At the DFT (r2SCAN) level, MnNbO4 [I-4m2] (remark: the magnetic order is undecided) shows a maximum local magnetic moment of 3.40 μ_B, a net magnetization of 0.64 T, a Fermi-level spin polarization magnitude of 100 % and a magnetic energy difference ΔE = E<sub>other</sub> − E<sub>FM</sub> (lowest-energy other order) of 1 meV per magnetic atom.
According to DFT (r2SCAN), SrPa<sub>2</sub>O<sub>6</sub> [P-3m1, no. 164] has a r2SCAN electronic dielectric constant of 4.77.
At the DFT (r2SCAN) level, Pt4SbTe3Cl [R-3m] shows a density ρ of 8.70 g/cm³, an E<sub>hull</sub> (compound itself excluded from the hull) of 35 meV/atom, a cohesion energy of 4.15 eV atom⁻¹ and a total density of states (TDOS) at E<sub>F</sub> of 0.50 per eV per atom.
According to DFT (r2SCAN), MnNiRuSn [F-43m] has a formation energy per atom of -0.2 eV atom⁻¹.